DFT results

| Compound | Symmetry | System | Theory | Remark | Result |
|---|---|---|---|---|---|
| IGZO | P2/m | complex of a nitrogen substitutional on oxygen and the oxygen vacancy, cation-ordered, O sites with 2 Ga + 2 Zn (mean 2.03 Å) and 3 In + 1 Zn (mean 2.12 Å) neighbours, moment 0 μB in charge state +3 and 1 μB in charge state +2 | r2SCAN | one charge is never the lowest (negative U); a lower electronic state was found; the pair isn't bound at some charges; an unsure charge correction; one charge would lose its carrier to a band; one vibration describes it poorly; such values missed their lab check | dimensionless Huang–Rhys coupling constant S for the defect relaxing in charge state +3 from its charge +2 geometry 30; effective mode energy in charge state +3, one-dimensional +3/+2 configuration coordinate 26 meV; effective mode energy in charge state +2, one-dimensional +3/+2 configuration coordinate 36 meV |
| monoclinic HfO2 | P21/c | Rh on Hf's site, net spin 1 μB at charge -2 and 0 μB at charge -3, in a metastable form at charge -3 | r2SCAN | a lower electronic state was found; one vibration describes it poorly; such values missed their lab check | dimensionless Huang–Rhys coupling constant S for the defect relaxing in charge state -2 from its charge -3 geometry 86; effective mode energy in charge state -2, one-dimensional -2/-3 configuration coordinate 19 meV; dimensionless Huang–Rhys coupling constant S for the defect relaxing in charge state -3 from its charge -2 geometry 55; effective mode energy in charge state -3, one-dimensional -2/-3 configuration coordinate 26 meV |
| beta-silicon nitride | - | carbon at an interstitial site, total spin moment of 1 μB in the +1 charge state and 2 μB in the 0 charge state, with a metastable structure in the +1 charge state | HSE06 | one vibration describes it poorly; from an extrapolated curve; such values missed their lab check | dimensionless Huang–Rhys coupling constant S for the defect relaxing in charge state +1 from its charge 0 geometry 17 |
| alpha-quartz SiO2 | P3221 | As on Si's site next to interstitial H, net spin 0 μB at charge 0 and 1 μB at charge -1 | DD-r2SCAN | it has rearranged away from the named sites; one charge is never the lowest (negative U); one vibration describes it poorly; from an extrapolated curve; such values missed their lab check | dimensionless Huang–Rhys coupling constant S for the defect relaxing in charge state -1 from its charge 0 geometry 78 |
| diamond cubic silicon | Fd-3m | gold at an interstitial site, μ_tot(q = +1) = 0 μB, μ_tot(q = 0) = 1 μB | HSE06 | one charge is never the lowest (negative U); one vibration describes it poorly; such values missed their lab check | dimensionless Huang–Rhys coupling constant S for the defect relaxing in charge state +1 from its charge 0 geometry 20; effective mode energy in charge state +1, one-dimensional +1/0 configuration coordinate 6 meV; effective mode energy in charge state 0, one-dimensional +1/0 configuration coordinate 8 meV |
| α-Al2O3 | R-3c | interstitial Co, net spin 0 μB at charge -1 and 1 μB at charge -2 | DD-r2SCAN | a lower electronic state was found; one vibration describes it poorly; from an extrapolated curve; such values missed their lab check | dimensionless Huang–Rhys coupling constant S for the defect relaxing in charge state -2 from its charge -1 geometry 75 |
| Si2N2O | Cmc21 | vacancy of Si, net spin 0 μB at charge 0 and 1 μB at charge -1, in a metastable form at charge 0 | DD-r2SCAN | a lower electronic state was found; one charge is never the lowest (negative U); one vibration describes it poorly; such values missed their lab check | dimensionless Huang–Rhys coupling constant S for the defect relaxing in charge state 0 from its charge -1 geometry 55; effective mode energy in charge state 0, one-dimensional 0/-1 configuration coordinate 34 meV; dimensionless Huang–Rhys coupling constant S for the defect relaxing in charge state -1 from its charge 0 geometry 40; effective mode energy in charge state -1, one-dimensional 0/-1 configuration coordinate 67 meV |
| zinc blende Si0.5Ge0.5 | - | niobium substitutional on silicon, chemically ordered alloy, total spin moment of 0 μ_B in the +1 charge state and 1 μ_B in the 0 charge state | r2SCAN | one vibration describes it poorly; one charge would lose its carrier to a band; such values missed their lab check | dimensionless Huang–Rhys coupling constant S for the defect relaxing in charge state +1 from its charge 0 geometry 11; effective mode energy in charge state +1, one-dimensional +1/0 configuration coordinate 14 meV; dimensionless Huang–Rhys coupling constant S for the defect relaxing in charge state 0 from its charge +1 geometry 33; effective mode energy in charge state 0, one-dimensional +1/0 configuration coordinate 12 meV; emission linewidth at 0 K for electron capture by the +1 charge state 0.03 eV |
| monoclinic ZrO2 | P21/c | vacancy of Zr, net spin 0 μB at charge 0 and 1 μB at charge -1 | r2SCAN | a lower electronic state was found; one vibration describes it poorly; such values missed their lab check | dimensionless Huang–Rhys coupling constant S for the defect relaxing in charge state 0 from its charge -1 geometry 27; effective mode energy in charge state 0, one-dimensional 0/-1 configuration coordinate 54 meV; effective mode energy in charge state -1, one-dimensional 0/-1 configuration coordinate 28 meV |
| diamond-cubic germanium | Fd-3m | native germanium interstitial, μ_tot(q = +2) = 0 μB, μ_tot(q = +1) = 1 μB | HSE06 | one charge is never the lowest (negative U); one vibration describes it poorly; such values missed their lab check | dimensionless Huang–Rhys coupling constant S for the defect relaxing in charge state +2 from its charge +1 geometry 62; effective mode energy in charge state +2, one-dimensional +2/+1 configuration coordinate 17 meV; effective mode energy in charge state +1, one-dimensional +2/+1 configuration coordinate 10 meV |
| HfSiO4 | I41/amd | P on Si's site, net spin 1 μB at charge -4 and 0 μB at charge -5 | r2SCAN | it has rearranged away from the named sites; one charge is never the lowest (negative U); an unsure charge correction; one vibration describes it poorly; such values missed their lab check | dimensionless Huang–Rhys coupling constant S for the defect relaxing in charge state -4 from its charge -5 geometry 32; effective mode energy in charge state -4, one-dimensional -4/-5 configuration coordinate 51 meV; dimensionless Huang–Rhys coupling constant S for the defect relaxing in charge state -5 from its charge -4 geometry 49; effective mode energy in charge state -5, one-dimensional -4/-5 configuration coordinate 28 meV; free-to-bound emission linewidth at 0 K (hole capture in charge state -5) 0.48 eV |
| ordered Hf0.5Zr0.5O2 | Pc | zirconium vacancy, μ_tot(q = 0) = 0 μB, μ_tot(q = -1) = 1 μB | HISS | the same atoms are lower as another defect; a lower electronic state was found; one vibration describes it poorly; such values missed their lab check | dimensionless Huang–Rhys coupling constant S for the defect relaxing in charge state 0 from its charge -1 geometry 34; effective mode energy in charge state 0, one-dimensional 0/-1 configuration coordinate 92 meV; effective mode energy in charge state -1, one-dimensional 0/-1 configuration coordinate 33 meV |
| wurtzite AlN | P63mc | interstitial H, net spin 0 μB at charge +1 and 1 μB at charge 0, in a metastable form at charge +1 | DD-r2SCAN | one charge is never the lowest (negative U); one vibration describes it poorly; from an extrapolated curve; such values missed their lab check | dimensionless Huang–Rhys coupling constant S for the defect relaxing in charge state 0 from its charge +1 geometry 36 |
| beta-Ga2O3 | C2/m | interstitial C, net spin 0 μB at charge 0 and 1 μB at charge -1, in a metastable form at charge 0 | r2SCAN | a lower electronic state was found; one vibration describes it poorly; from an extrapolated curve; such values missed their lab check | dimensionless Huang–Rhys coupling constant S for the defect relaxing in charge state -1 from its charge 0 geometry 79 |
| 4H-silicon carbide | P6_3mc | complex of a phosphorus substitutional on silicon and hydrogen at an interstitial site, Si(h) site, total magnetization 0 μ_B (q = +2) and 1 μ_B (q = +1), metastable structure at q = +2 | HSE06 | one charge is never the lowest (negative U); the pair isn't bound at some charges; one vibration describes it poorly; from an extrapolated curve; such values missed their lab check | dimensionless Huang–Rhys coupling constant S for the defect relaxing in charge state +1 from its charge +2 geometry 15 |
| 3C-gallium phosphide | - | complex of an oxygen substitutional on phosphorus and a zinc substitutional on gallium, μ_tot(q = 0) = 0 μB, μ_tot(q = -1) = 1 μB | HISS | one charge is never the lowest (negative U); one vibration describes it poorly; from an extrapolated curve; such values missed their lab check | dimensionless Huang–Rhys coupling constant S for the defect relaxing in charge state -1 from its charge 0 geometry 13 |
| bixbyite In2O3 | Ia-3 | S on O's site, net spin 0 μB at charge +6 and 1 μB at charge +5 | DD-r2SCAN | it has rearranged away from the named sites; the same atoms are lower as another defect; a lower electronic state was found; one charge is never the lowest (negative U); an unsure charge correction; one vibration describes it poorly; from an extrapolated curve; such values missed their lab check | dimensionless Huang–Rhys coupling constant S for the defect relaxing in charge state +5 from its charge +6 geometry 83 |